crystal, space group, case, method, ionization potential [eV]
BiMnGaO5, "Pbam, no. 55", "(100) slab, top layer BiO2, then GaO2, from the bulk band edges", DFT-HSE06, 6.23
Ca5Si2O8(CO3), P21/c, "(10-1) surface, ending in 2 Ca over CaO2, from the bulk band edges", DFT-r2SCAN, 4.99